Calculations on tetragonal HgPdF4 (I4/mcm, No. 140) with r2SCAN yield an atomic volume of 13.8 Å^3/atom. Calculations on Ca2ReMnH6 (Fm-3m) with r2SCAN yield a mass density of 5.43 g/cc, an energy relative to competing phases of 146 meV/atom and a cohesion energy of 3.22 eV/atom. Calculations on Rb2RaF4 (Pbam) with HSE06 yield a calculated direct band gap of 7.34 eV. With r2SCAN, we obtain for monoclinic CaLaNiSi2 (C2/m, No. 12) a mass density of 4.67 g/cc, a cohesion energy of 4.65 eV/atom and a density of states at the Fermi level of 0.52 per eV per atom.